a free-standing (001) film of 3 cation layers cut from polar orthorhombic (Pca21) Hf0.5Zr0.5O2 (polar axis c, Hf and Zr in alternate planes, bare) was studied in r²SCAN on r²SCAN+rVV10 geometries (remark: not checked against measurements; includes the effect of the field from its faces' net charge; it may have no barrier to the lower form; only metastable), where its surface excess energy per unit area relative to the parent crystal, averaged over both sides equals 2.299 J m-2 and its ΔE vs. bulk monoclinic (P21/c) equals 1320.4 meV per cation.
Within one-shot HSE06 on r²SCAN+rVV10 orbitals and geometries, a free-standing (100) film of 8 cation layers cut from tetragonal (P42/nmc) ZrO2 (indexed on a 3.6 × 3.6 × 5.2 Å cell, at -3% biaxial strain, bare) (remark: not checked against measurements; the film left that phase as it relaxed, and what it became depends on the search) is found to have a slab excess energy over the equally strained bulk, divided by the combined area of both faces of 1.120 J m-2 and a formation energy from unstrained monoclinic (P21/c) bulk of 460.0 meV per cation.
Within r²SCAN on r²SCAN+rVV10 geometries, a substrate-free HfO2 film with a thickness of 8 cation layers, cut parallel to the (101) plane of the polar Pca21 crystal (polar axis: c, adsorbates: none) (remark: not checked against measurements; includes the effect of the field from its faces' net charge; it may have no barrier to the lower form; only metastable) is found to have a surface excess energy per unit area relative to the parent crystal, averaged over both sides of 2.098 J m-2 and a ΔE vs. bulk monoclinic (P21/c) of 657.5 meV per cation.